Computed values

Sr-Si co-doped wurtzite AlN with 8.33% Sr and 8.33% Si on the cation sites, fully relaxed, single Al40Sr4Si4N48 SQS | r2SCAN+rVV10 | volume per cation site 21.86 Å^3 | c/a axial ratio 1.609 | average internal cell parameter u, in units of c 0.3812
polar orthorhombic (Pca21) Hf0.5Zr0.5O2 with Mn on 3.12% of the cation sites and compensating vacancies on 1.56% of the O sites, stress-free, one quasi-random Zr16Hf15MnO63 cell, uniform polarization reversal with the polar and spacer layers swapping roles | r2SCAN+rVV10 (remark: another path to the same state is lower) | transition-state volume per cation 35.76 Å^3 | calculated E_gap (at the transition state) 2.0 eV
GaN:Zn,Mo (12.5 and 4.17 cat%, respectively), layered hexagonal structure with the layers fixed flat, fully relaxed, single Ga40Zn6Mo2N48 SQS | r2SCAN+rVV10 | volume per cation site 22.51 Å^3 | c/a axial ratio 1.428
GaN in the NaCl (B1) structure containing 16.7% zinc and 16.7% zirconium on the metal sites, fully relaxed, single Ga32Zn8Zr8N48 SQS | r2SCAN+rVV10 | volume per cation site 20.08 Å^3
Hf0.5Zr0.5O2:Gd (Pca2₁, 6.25% cation-site substitution, 1.56% of O sites vacant for charge balance), (111) growth plane, -3% biaxial strain, disorder represented by a single quasi-random Hf15Zr15Gd2O63 supercell | r2SCAN+rVV10 | volume per cation site 32.88 Å^3 | mean polar shift of the anions from ideal fluorite positions 0.279 Å | average in-plane stress (positive = tensile, negative = compressive) -12.4 GPa
HfO2:Al (Pca2₁, 6.25% cation-site substitution, 1.56% of O sites vacant for charge balance), (111) growth plane, 0% biaxial strain, disorder represented by a single quasi-random Hf30Al2O63 supercell | r2SCAN+rVV10 | volume per cation site 32.81 Å^3 | mean polar shift of the anions from ideal fluorite positions 0.242 Å | average in-plane stress (positive = tensile, negative = compressive) -0.4 GPa
orthorhombic (oIII, Pca2_1) Hf0.25Zr0.75O2 with 4.69% of its oxygen sites left vacant without charge compensation, no applied stress, one quasirandom Zr24Hf8O61 supercell, single-domain homogeneous reversal, Pbcm-mediated, O crossing from one side of the cation planes to the other | r2SCAN+rVV10 | transition-state volume per cation 32.29 Å^3 | calculated E_gap (at the transition state) 1.9 eV
Mg-substituted ZnO in the layered hexagonal phase, kept flat, with Mg at 75% cation-site occupancy, fully relaxed, single Mg36Zn12O48 SQS | r2SCAN+rVV10 | volume per cation site 21.99 Å^3 | c/a axial ratio 1.219
HfO2:Be (Pca2₁, 3.12% cation-site substitution, 1.56% of O sites vacant for charge balance), (111) growth plane, +2% biaxial strain, disorder represented by a single quasi-random Hf31BeO63 supercell | r2SCAN+rVV10 | volume per cation site 33.87 Å^3 | mean polar shift of the anions from ideal fluorite positions 0.233 Å | average in-plane stress (positive = tensile, negative = compressive) 5.5 GPa
orthorhombic (oIII, Pca2_1) ZrO2 with 1.56% of its oxygen sites left vacant without charge compensation, free of stress, Zr32O63 per cell, coherent 180° polarization switching through the tetragonal (t) phase | r2SCAN+rVV10 | transition-state volume per cation 33.94 Å^3 | calculated E_gap (at the transition state) 1.6 eV
wurtzite AlN with Y on 8.33% of the cation sites, (0001) film at +2% biaxial strain, one quasi-random Al44Y4N48 cell | r2SCAN+rVV10 | volume per cation site 22.34 Å^3 | c/a axial ratio 1.532 | average internal cell parameter u, in units of c 0.3912 | average in-plane stress (positive = tensile, negative = compressive) 7.8 GPa
hafnium-doped rocksalt GaN, dopant site fraction 6.25%, compensating cation-vacancy site fraction 2.08%, fully relaxed, single Ga44Hf3N48 SQS | r2SCAN+rVV10 | volume per cation site 19.04 Å^3